r2SCAN+U run on Mn3Nb6O11 (P-3m1), gap: HSE06, wavelength: 589, thickness: 500 finished: calculated Kane energy at the minimum direct band gap = 0.00 eV
r2SCAN meta-GGA run on Bi2O2(TeO3) (Aem2), gap: HSE06, wavelength: 633, thickness: 500 finished: calculated Kane energy at the minimum direct band gap = 0.24 eV